methylated amorphous SiO₂ with 2.8 × 10¹⁴ Si-CH₃/cm² and 1.4 × 10¹⁴ OH/cm² (SiOCH model), reaction O-H* + APTES → O-Si(OEt)2(C3H8N)* + EtOH (APTES = (3-aminopropyl)triethoxysilane), 1.45 nm² cell by r²SCAN+rVV10 (remark: one patch of a glass that a learned potential made; the slab may have a lower form) → H–O separation at the saddle point for the bond that forms 1.06 Å, Si–O separation at the saddle point for the bond that forms 2.30 Å, O–H separation at the saddle point for the bond that breaks 1.39 Å, Si–O separation at the saddle point for the bond that breaks 1.92 Å, lower bound on the magnitude of the imaginary vibrational frequency at the transition state 130 cm^-1, ZPE correction to E_TS (reference: separated reactants) 0.08 eV
a-Al₂O₃ slab with 7.2 surface OH per nm², reaction OH* + Hthd → thd* + H2O (Hthd = 2,2,6,6-tetramethyl-3,5-heptanedione (enol)), 2.22 nm² cell by r²SCAN+rVV10 (remark: one patch of a glass that a learned potential made; the slab has a lower form) → H–O separation at the saddle point for the bond that forms 1.00 Å, Al–O separation at the saddle point for the bond that forms 2.38 Å, O–H separation at the saddle point for the bond that breaks 1.64 Å, Al–O separation at the saddle point for the bond that breaks 1.91 Å, lower bound on the magnitude of the imaginary vibrational frequency at the transition state 139 cm^-1, ZPE correction to E_TS (reference: separated reactants) 0.09 eV